DFT results

Calculations on rhombohedral Hf4C3N (R-3m) with G0W0@r²SCAN yield a lifetime of electrons at 2 eV by G0W0 of 11.2 fs, an inelastic mean free path of electrons at 2 eV by G0W0 of 10.2 nm, an inelastic mean free path of electrons at 5 eV by G0W0 of 1.8 nm, a lifetime of holes at 2 eV by G0W0 of 18.6 fs and an inelastic mean free path of holes at 2 eV by G0W0 of 10.5 nm.
With Boltzmann equation in r²SCAN, we obtain for Sc2GeTe4 (C2/m) a mean width of the phonons, as a share of their frequency, at 300 K by the Boltzmann equation in r2SCAN of 8.47 %.